DFT results

Task: estimate the PBE0-D3(BJ)/SMD//B3LYP-D4 result for the aqueous reaction HCl + Ti(OH)3(NHTi(OH)3) → Ti(OH)3(NH2) + TiCl(OH)3 (undissociated molecules at 1 mol/L in pure water, no explicit solvent) (remark: checked against only a few measurements).
Answer: Gibbs free energy of reaction at 25 °C -110.8 kJ mol⁻¹

Task: estimate the DLPNO-CCSD(T)/CBS//B3LYP-D4 plus ωB97M-V/SMD solvation result for HF + GeF2(SiH3)2 → GeF3(SiH3) + SiH4 (in water) (1 M undissociated species in pure water, implicit solvent only) (remark: checked against only a few measurements; the continuum hydrates HF too weakly).
Answer: Gibbs free energy of reaction at 25 °C -50.5 kJ mol⁻¹

Task: estimate the LC-ωPBE-D3(BJ)/SMD//B3LYP-D4 result for SiHF(GeH3)2 + H2O → SiHF(OH)(GeH3) + GeH4 (in water) (1 M undissociated species in pure water, implicit solvent only) (remark: checked against only a few measurements).
Answer: Gibbs free energy of reaction at 25 °C -88.2 kJ mol⁻¹

Task: estimate the DLPNO-CCSD(T)/CBS//B3LYP-D4 plus ωB97M-V/SMD solvation result for HF + GeH2(GeH3)2 → GeHF(GeH3)2 + H2 (in water) (1 M undissociated species in pure water, implicit solvent only) (remark: checked against only a few measurements; the continuum hydrates HF too weakly).
Answer: Gibbs free energy of reaction at 25 °C -19.0 kJ mol⁻¹

Task: estimate the DLPNO-CCSD(T)/CBS//B3LYP-D4 plus ωB97M-V/SMD solvation result for the aqueous reaction H3PO4 + Al(OH)2(OAl(OH)2(H2O))(H2O) → P(O)(OH)2(OAl(OH)2(H2O)) + Al(OH)3(H2O) (1 M undissociated species in pure water, implicit solvent only) (remark: checked against only a few measurements).
Answer: Gibbs free energy of reaction at 25 °C -4.8 kJ mol⁻¹

Q: What does ωB97M-V/C-PCM//B3LYP-D4 give for the aqueous reaction H3PO4 + Al(OH)2(NHAl(OH)2(H2O))(H2O) → P(O)(OH)2(OAl(OH)2(H2O)) + Al(OH)2(NH2)(H2O) (1 M undissociated species in pure water, implicit solvent only) (remark: checked against only a few measurements)?
A: The Gibbs free energy of reaction at 25 °C is -72.9 kJ mol⁻¹.

Task: estimate the ωB97M-V/C-PCM//B3LYP-D4 result for the aqueous reaction HF + H14Si9 (SMILES [SiH2]1[SiH]2[SiH2][SiH]3[SiH2][SiH]1[SiH2][SiH]3[SiH2]2) → H15FSi9 (SMILES F[SiH]1[SiH2][SiH]2[SiH2][SiH2][SiH2][SiH]([SiH2]1)[SiH2]2) (1 M undissociated species in pure water, implicit solvent only) (remark: checked against only a few measurements).
Answer: Gibbs free energy of reaction at 25 °C -71.8 kJ mol⁻¹

Task: estimate the LC-ωPBE-D3(BJ)/SMD//B3LYP-D4 result for HCl + Si(OH)(SiH3)3 → SiCl(OH)(SiH3)2 + SiH4 (in water) (1 M undissociated species in pure water, implicit solvent only) (remark: checked against only a few measurements).
Answer: Gibbs free energy of reaction at 25 °C -92.4 kJ mol⁻¹

Q: What does PBE0-D3(BJ)/SMD//B3LYP-D4 give for the aqueous reaction CH3C(O)OOH + Si(OH)(SiH3)2(OSiH3) → CH3COOH + Si(OH)(SiH3)(OSiH3)2 (undissociated molecules at 1 mol/L in pure water, no explicit solvent) (remark: checked against only a few measurements)?
A: The Gibbs free energy of reaction at 25 °C is -520.6 kJ mol⁻¹.

Q: What does ωB97M-V/C-PCM//B3LYP-D4 give for HCl + Ge(OH)3(NHGeH3) → GeH3(NH2) + GeCl(OH)3 (in water) (1 M undissociated species in pure water, implicit solvent only) (remark: checked against only a few measurements)?
A: The Gibbs free energy of reaction at 25 °C is -39.0 kJ mol⁻¹.

Task: estimate the LC-ωPBE-D3(BJ)/SMD//B3LYP-D4 result for Cl2 + In(OH)2(AsH2)(H2O) → AsH2Cl + InCl(OH)2(H2O) (in water) (1 M undissociated species in pure water, implicit solvent only) (remark: checked against only a few measurements).
Answer: Gibbs free energy of reaction at 25 °C -265.0 kJ mol⁻¹

Q: What does PBE0-D3(BJ)/SMD//B3LYP-D4 give for the aqueous reaction CH3C(O)OOH + H10OSi5 (SMILES O[SiH]1[SiH2][SiH2][SiH2][SiH2]1) → CH3COOH + H10O2Si5 (SMILES O[SiH]1O[SiH2][SiH2][SiH2][SiH2]1) (1 M undissociated species in pure water, implicit solvent only) (remark: checked against only a few measurements)?
A: The Gibbs free energy of reaction at 25 °C is -498.8 kJ mol⁻¹.

Q: What does ωB97M-V/SMD//B3LYP-D4 give for the reaction SiF3(NHSiH3) + H2SO4 → SiH3(NH2) + SiF3(OS(O)2(OH)) in water (1 M undissociated species in pure water, implicit solvent only) (remark: checked against only a few measurements)?
A: The Gibbs free energy of reaction at 25 °C is 19.2 kJ mol⁻¹ and the reaction energy (electronic, no ZPE or thermal corrections) is 18.8 kJ mol⁻¹.

Task: estimate the ωB97M-V/SMD//B3LYP-D4 result for HCl + Ge(OH)2(SiH3)2 → GeCl(OH)2(SiH3) + SiH4 (in water) (1 M undissociated species in pure water, implicit solvent only) (remark: checked against only a few measurements).
Answer: Gibbs free energy of reaction at 25 °C -79.7 kJ mol⁻¹ and reaction energy (electronic, no ZPE or thermal corrections) -78.1 kJ mol⁻¹

Task: estimate the ωB97M-V/C-PCM//B3LYP-D4 result for H2O + Si(OH)(GeH3)2(SiH3) → Si(OH)2(GeH3)2 + SiH4 (in water) (1 M undissociated species in pure water, implicit solvent only) (remark: checked against only a few measurements).
Answer: Gibbs free energy of reaction at 25 °C -106.6 kJ mol⁻¹

Task: estimate the ωB97M-V/C-PCM//B3LYP-D4 result for the aqueous reaction Si(OH)(CH3)3 + H2O → CH4 + Si(OH)2(CH3)2 (undissociated molecules at 1 mol/L in pure water, no explicit solvent) (remark: checked against only a few measurements).
Answer: Gibbs free energy of reaction at 25 °C -112.9 kJ mol⁻¹